Computed values

HSE06-D3(BJ)//r2SCAN+rVV10 predicts that the reaction Hf(PMe3)* + PMe3(g) → Hf(PMe3)2* at a top Hf atom (originally bonded to 5 F and 1 O) on amorphous HfO2 with 6.7 F per nm² (1.19 nm² cell) (remark: not checked against measurements; a state may be metastable; crowded by its periodic images; one patch of a glass that a learned potential made; the surface is metastable, as it has a lower form) has a reaction energy of the ligand's uptake of -0.53 eV.

rev-vdW-DF2//r2SCAN+rVV10 gives the reaction Hf(C2H5)* + F* + Zn(C2H5)2(g) → Hf(C2H5)2* + ZnF(C2H5)(g) at a top Hf atom (originally bonded to 6 F) on HfF<sub>4</sub> in the amorphous phase (1.39 nm² cell) (remark: not checked against measurements; one site of one small amorphous model) a reaction energy of the ligand's uptake of 1.09 eV.

r2SCAN+rVV10 gives the reaction Si* + HCOOH(g) → Si(HCOO)* + H* (on O) at a top Si atom (originally bonded to 4 O) on amorphous SiO2 with 1.4 free OH per nm² (1.45 nm² cell) (remark: not checked against measurements; one patch of a glass that a learned potential made; the site is in a strained three-membered ring; the surface is metastable, as it has a lower form) a reaction energy of the ligand's uptake of -1.75 eV.

HSE06-D3(BJ)//r2SCAN+rVV10 gives the reaction Zr(NMe2)* + F* + Ga(NMe2)3(g) → Zr(NMe2)2* + GaF(NMe2)2(g) at a top Zr atom (originally bonded to already come out onto the surface, 6.4 Å from its site, and has 6 F) on fluorinated monoclinic ZrO2(-111), with 18.0 F per nm² (in a rebuilt form of the surface, 1.33 nm² cell) (remark: not checked against measurements; includes a rearrangement of the surface; the surface has many rebuilt forms, and lower ones may exist; the surface is metastable, as it has a lower form) a reaction energy of the ligand's uptake of 0.19 eV.

RPBE//r2SCAN+rVV10 gives the reaction Ir(hfac)* + Hhfac(g) → Ir(hfac)2* + 0.5 H2(g) at the added Ir atom (originally bonded to 3 Ir) on Ir(111) with a single adatom (1.59 nm² cell) (remark: not checked against measurements) a reaction energy of the ligand's uptake of 1.85 eV.

rev-vdW-DF2//r2SCAN+rVV10 predicts that the reaction Al* + en(g) → Al(en)* (en = ethylenediamine) at a top Al atom (originally bonded to 3 O and 3 F) on fluorinated α-Al2O3(0001), with 15.3 F per nm² (1.37 nm² cell) (remark: not checked against measurements) has a reaction energy of the ligand's uptake of -0.64 eV.

rev-vdW-DF2//r2SCAN+rVV10 predicts that the reaction GaCl3(NH3)* + NH3(g) → GaCl3(NH3)2* at a top Ga atom (originally bonded to 3 O) on bare beta-Ga<sub>2</sub>O<sub>3</sub>(010) (1.37 nm² cell) (remark: not checked against measurements; a state may be metastable; the surface is metastable, as it has a lower form) has a reaction energy of the ligand's uptake of -0.91 eV.

r2SCAN+rVV10 predicts that the reaction Al* + F* + H(Me2amd)(g) → Al(Me2amd)* + HF(g) (Me2amd = N,N'-dimethylacetamidinate) at a top Al atom (originally bonded to 5 F) on α-AlF<sub>3</sub>(11-20) (1.39 nm² cell) (remark: not checked against measurements) has a reaction energy of the ligand's uptake of -0.91 eV.

HSE06-D3(BJ)//r2SCAN+rVV10 gives the reaction Zr(CH3)3* + F* + CH4(g) → Zr(CH3)4* + HF(g) at the added Zr atom (originally bonded to 6 F) on β-ZrF<sub>4</sub>(100) with one ZrF<sub>4</sub> adunit (1.54 nm² cell) (remark: not checked against measurements) a reaction energy of the ligand's uptake of 2.76 eV.

HSE06-D3(BJ)//r2SCAN+rVV10 gives the reaction La* + N2H4(g) → La(N2H4)* at a top La atom (originally bonded to 9 F) on (0001) LaF<sub>3</sub> surface (1.33 nm² cell) (remark: not checked against measurements) a reaction energy of the ligand's uptake of -1.07 eV.

RPBE//r2SCAN+rVV10 gives the reaction InCl3* + DME(g) → InCl3(DME)* (DME = 1,2-dimethoxyethane) at a top In atom (originally bonded to 5 O) on bare bixbyite In<sub>2</sub>O<sub>3</sub>(111) surface (1.78 nm² cell) (remark: not checked against measurements; a state may be metastable; the last uptake includes an O atom's return to its site) a reaction energy of the ligand's uptake of -0.38 eV.

RPBE//r2SCAN+rVV10 gives the reaction Ni* + Cl* + iPrOH(g) → Ni(OiPr)* + HCl(g) at a top Ni atom (originally bonded to 5 Cl) on (10-14) NiCl<sub>2</sub> surface (1.44 nm² cell) (remark: not checked against measurements) a reaction energy of the ligand's uptake of 1.36 eV.

r2SCAN+rVV10 predicts that the reaction ZnI* + F* + HI(g) → ZnI2* + HF(g) at a top Zn atom (originally bonded to 5 F) on (110) ZnF<sub>2</sub> surface (1.65 nm² cell) (remark: not checked against measurements; a state may be metastable) has a reaction energy of the ligand's uptake of -0.19 eV.

rev-vdW-DF2//r2SCAN+rVV10 predicts that the reaction Cd(CH3)* + F* + CH4(g) → Cd(CH3)2* + HF(g) at a top Cd atom (originally bonded to 7 F) on CdF2(111) (1.50 nm² cell) (remark: not checked against measurements; a state may be metastable) has a reaction energy of the ligand's uptake of 2.63 eV.

HSE06-D3(BJ)//r2SCAN+rVV10 gives the reaction Mg(py)* + pyridine(g) → Mg(py)2* (py = pyridine) at a top Mg atom (originally bonded to 5 Cl) on (10-14) MgCl<sub>2</sub> surface (1.56 nm² cell) (remark: not checked against measurements; a state may be metastable) a reaction energy of the ligand's uptake of -0.26 eV.

RPBE//r2SCAN+rVV10 predicts that the reaction GaCl* + F* + SiCl4(g) → GaCl2* + SiFCl3(g) at a top Ga atom (originally bonded to 6 F) on sixfold-coordinated site on GaF<sub>3</sub>(01-12) (2.01 nm² cell) (remark: not checked against measurements; a state may be metastable) has a reaction energy of the ligand's uptake of 0.04 eV.

RPBE//r2SCAN+rVV10 predicts that the reaction Mn(py)* + pyridine(g) → Mn(py)2* (py = pyridine) at a top Mn atom (originally bonded to 5 Cl) on MnCl2(10-14) (1.58 nm² cell) (remark: not checked against measurements; a state may be metastable) has a reaction energy of the ligand's uptake of 0.48 eV.

HSE06-D3(BJ)//r2SCAN+rVV10 gives the reaction Ti(acac)3* + Hacac(g) → Ti(acac)4* + H* (on O) at a top Ti atom (originally bonded to 5 O) on bare TiO<sub>2</sub> anatase (101) (1.55 nm² cell) (remark: not checked against measurements; a state may be metastable; crowded by its periodic images) a reaction energy of the ligand's uptake of -0.89 eV.

rev-vdW-DF2//r2SCAN+rVV10 predicts that the reaction Sn* + PMe3(g) → Sn(PMe3)* at a top Sn atom (originally bonded to 6 F) on (001) SnF<sub>4</sub> surface (1.65 nm² cell) (remark: not checked against measurements; a state may be metastable) has a reaction energy of the ligand's uptake of -2.57 eV.

RPBE//r2SCAN+rVV10 predicts that the reaction ZnCl2(py)* + pyridine(g) → ZnCl2(py)2* (py = pyridine) at a top Zn atom (originally bonded to 3 O) on clean wurtzite ZnO(10-10) surface (1.34 nm² cell) (remark: not checked against measurements; a state may be metastable) has a reaction energy of the ligand's uptake of -0.18 eV.

ωB97M-V//r2SCAN+rVV10 gives the reaction In* + F* + C2H6(g) → In(C2H5)* + HF(g) at a top In atom (originally bonded to 6 F) on InF3(01-12) (1.17 nm² cell) (remark: not checked against measurements; a state may be metastable) a reaction energy of the ligand's uptake of 1.49 eV.

ωB97M-V//r2SCAN+rVV10 gives the reaction Zn(CH3)* + Cl* + CH4(g) → Zn(CH3)2* + HCl(g) at a top Zn atom (originally bonded to 4 Cl) on δ-ZnCl<sub>2</sub> (100) slab (1.82 nm² cell) (remark: not checked against measurements; a state may be metastable) a reaction energy of the ligand's uptake of 2.19 eV.

HSE06-D3(BJ)//r2SCAN+rVV10 predicts that the reaction Zr(acac)* + F* + Sn(acac)2(g) → Zr(acac)2* + SnF(acac)(g) at a top Zr atom (originally bonded to 6 F) on amorphous ZrF4 (1.39 nm² cell) (remark: not checked against measurements; a state may be metastable; crowded by its periodic images; one site of one small amorphous model) has a reaction energy of the ligand's uptake of -0.73 eV.

rev-vdW-DF2//r2SCAN+rVV10 predicts that the reaction Co(tfac)* + Htfac(g) → Co(tfac)2* + 0.5 H2(g) (tfac = trifluoroacetylacetonate) at the added Co atom (originally bonded to 3 Co) on Co(0001) with a single adatom (1.31 nm² cell) (remark: not checked against measurements; crowded by its periodic images) has a reaction energy of the ligand's uptake of -1.85 eV.

ωB97M-V//r2SCAN+rVV10 gives the reaction Sr* + F* + Hacac(g) → Sr(acac)* + HF(g) at a top Sr atom (originally bonded to 7 F) on SrF2(111) (1.29 nm² cell) (remark: not checked against measurements) a reaction energy of the ligand's uptake of 0.33 eV.

r2SCAN+rVV10 gives the reaction Y* + F* + HI(g) → YI* + HF(g) at a top Y atom (originally bonded to 8 F) on (010) YF<sub>3</sub> surface (1.66 nm² cell) (remark: not checked against measurements) a reaction energy of the ligand's uptake of 0.17 eV.

r2SCAN+rVV10 predicts that the reaction Mg* + F* + HI(g) → MgI* + HF(g) at a top Mg atom (originally bonded to 5 F) on (110) MgF<sub>2</sub> surface (1.58 nm² cell) (remark: not checked against measurements) has a reaction energy of the ligand's uptake of 0.55 eV.

ωB97M-V//r2SCAN+rVV10 predicts that the reaction Hf(hfac)3* + F* + Hhfac(g) → Hf(hfac)4* + HF(g) at a top Hf atom (originally bonded to 6 F) on HfOF<sub>2</sub> in the amorphous phase (1.39 nm² cell) (remark: not checked against measurements; a state may be metastable; crowded by its periodic images; one site of one small amorphous model) has a reaction energy of the ligand's uptake of 0.60 eV.